DFT results

| compound | symmetry | system | functional | remark | result |
|---|---|---|---|---|---|
| amorphous InGaZnO4 of low density (5.24 g/cm³) | - | - | DFT (r2SCAN) | a learned potential made the glass | mean coordination number of O 3.33 |
| gas-phase reaction InHF2 → InF2 + H | - | - | r2SCAN-D4//PBE0-D3(BJ) | not checked against measurements | bond dissociation enthalpy at 298 K 276.0 kJ/mol |
| gallium arsenide | - | Si_As defect, -1 charge state, Td symmetry | PBEsol at r2SCAN's lattice | - | mean distance from Si to 4 Ga neighbours (for the defect's Si, 64-site cell, one k-point) 2.372 Å |
| pristine Ru(0001) | - | reaction [C4H9S]* + AlMe2(OiPr) → Me* + [C4H9S]AlMe(OiPr)* (AlMe2(OiPr) = isopropoxodimethylaluminium) at a full inhibitor layer of butanethiol (bound by BuSH → C4H9S* + ½ H2; 5.7 per nm²), less one molecule per cell,, slab cell with a surface area of 1.57 nm² | rev-vdW-DF2//r2SCAN+rVV10 | not checked against measurements; the separated products may be too high | reaction energy (from the separated reactants to the separated products) 1.08 eV |
| reaction MoO2(acac)2* + O* → MoO2(acac)* + CH3C(O)2CHC(CH3)O* on Mo(111) | - | acac: acetylacetonate | rev-vdW-DF2 | the saddle is only one stage's, and another may be higher; the barrier may be too low, as DFT didn't follow the whole path; DFT didn't follow the whole path | Mo-O distance in the transition state (breaking bond) 3.27 Å; C-O distance in the transition state (forming bond) 1.42 Å; magnitude of the transition state's imaginary frequency (rigid slab) 94 cm-1; net Bader charge on the adsorbate in the transition state -3.63 e; zero-point correction to the forward barrier 0.06 eV |
| Pt lattice-matched in-plane to an Rh(110) substrate | - | 3 monolayers | r2SCAN+rVV10 | the slab's magnetism may be an artefact | work function 5.54 eV; shortest distance from the first layer to substrate Rh 2.71 Å; Bader charge per atom of the first layer -0.12 e; magnitude of the top layer's Hirshfeld spin moment per atom 0.02 μB; top layer's d-band centre relative to the Fermi level -2.27 eV |
| hydroxylated m-ZrO₂(1̄11) slab carrying 4.5 bridging OH per nm² | - | MoCl5 adsorbed on a full inhibitor layer of butanethiol (bound by BuSH + OH* → C4H9S* + H2O; 3.0 per nm²), less one molecule per cell,, in-plane cell area 1.33 nm², pressure of the gas 10 Pa | transition-state theory on r2SCAN+rVV10 | not checked against measurements; with estimated vibrations | log10 of the equilibrium fractional coverage by the intact molecule, ignoring reactions (400 °C) 0.0 |
| C54 TiSi₂ with W substituted on Ti sites at the (113) twin boundary | - | 0.72 nm² of boundary area per solute atom, cell axes in order of increasing length a, b, c | RPBE | not checked against measurements | segregation energy from a substitutional site in bulk TiSi2 (negative if bound) (most stable site) 0.01 eV |
| non-crystalline TiO₂ with 4.1 surface OH groups per square nanometer | - | tricarbonyl(trimethylenemethane)ruthenium adsorbed on a full inhibitor layer of 3-hexyne (bound by hexyne + H* → C6H11*; 2.7 per nm²), less one molecule per cell,, slab cell with a surface area of 1.46 nm² | transition-state theory on optB88-vdW//r2SCAN+rVV10 | not checked against measurements; one patch of a glass that a learned potential made; with estimated vibrations | Arrhenius activation energy of molecular desorption (250 °C) 0.78 eV; log10 of the rate constant of molecular desorption in s⁻¹ (150 °C) 8.2; log10 of the rate constant of molecular desorption in s⁻¹ (250 °C) 10.0; log10 of the rate constant of molecular desorption in s⁻¹ (350 °C) 11.2 |
| alpha-Al2O3 | R-3c | As on Al's site, charge -2, As relaxed off the site, no free-carrier scattering, 1e20 defects/cm³ | HSE06 (partly with r2SCAN force constants) + T-matrix and Boltzmann transport | the same calculation in r2SCAN missed its lab check on dopants that give free carriers; the defect's scattering is probably a little low | mean phonon-defect scattering rate from the force-constant change alone (2 THz) 2.6 ns⁻¹; mean phonon-defect scattering rate from the force-constant change alone (3 THz) 16 ns⁻¹; mean phonon-defect scattering rate from the force-constant change alone (4 THz) 110 ns⁻¹; mean phonon-defect scattering rate from the force-constant change alone (6 THz) 280 ns⁻¹; mean phonon-defect scattering rate from the force-constant change alone (8 THz) 240 ns⁻¹; mean phonon-defect scattering rate from the force-constant change alone (12 THz) 260 ns⁻¹ |
| HZO | Pc | Cu_Hf defect, polar orthorhombic phase, Hf and Zr in alternate (001) planes, charge -1, spin 1, about C1 symmetry, nucleus: O with 1 Cu at 2.09 Å, 1 Hf at 2.13 Å and 2 Zr at 2.13 to 2.25 Å, 2.09 Å from the atom with the most spin | hybrid DFT (HSE06) | - | principal ¹⁷O hyperfine value (smallest in size) -11.0 MHz; principal ¹⁷O hyperfine value (middle in size) -11.6 MHz; principal ¹⁷O hyperfine value (largest in size) -47.6 MHz; core-polarization part of the isotropic ¹⁷O hyperfine coupling 9.97 MHz |
| gaseous Sc(SiH3)Cl2 | - | name: dichloro(silyl)scandium | binary-encounter-Bethe (BEB) theory on Hartree-Fock orbitals with an ωB97M-V threshold | not checked against measurements; Hartree-Fock's electronic state may differ from DFT's | peak total electron-impact ionization cross section 14.0 Å²; electron energy at the peak of the ionization cross section 65 eV |